DFT results

formula & space group & system & functional & electron-phonon resistivity at 300 K [uOhm cm] \\
\hline
Ba$_2$TiTaO$_6$ & P4/mmm & with the lattice vectors of Ba$_2$ZrTaO$_6$ & PBEsol & 37.5 \\
Pd$_5$Zn$_2$Cu & I4/mmm & with the lattice vectors of Pd$_5$Au$_2$Cu & r²SCAN & 15.5 \\
Nb4Al3 & P6/mmm & - & PBEsol & 58.4 \\
SrCuSn & P4/nmm & - & PBEsol & 33.2 \\
Hf$_3$TaC$_4$ & Cmmm & - & PBEsol & 12.8 \\
PdCuZn$_4$ & C2/m & - & PBEsol & 6.7 \\
TiZrCGe & P$\bar{6}$m2 & - & PBEsol & 23.4 \\
TiIr3O8 & R-3 & - & r²SCAN & 47.6 \\
Ca$_4$PdZn & P4/mmm & - & r²SCAN & 15.8 \\
Nb$_3$As & Pm$\bar{3}$n & - & PBEsol & 55.8 \\
Ti$_3$VC$_2$As$_2$ & P3m1 & with the lattice vectors of Ti$_3$VC$_2$Sb$_2$ & r²SCAN & 61.3 \\
MgAg$_2$Zn & P4/mmm & - & r²SCAN & 5.3 \\
Pd$_7$Sb & Fm$\bar{3}$m & - & PBEsol & 35.7 \\
Ta$_4$Co$_3$ & P6/mmm & - & PBEsol & 32.4 \\
ScPdGa$_5$ & P4/mmm & - & r²SCAN & 16.5 \\
TiHfCAs & P$\bar{6}$m2 & - & r²SCAN & 47.1 \\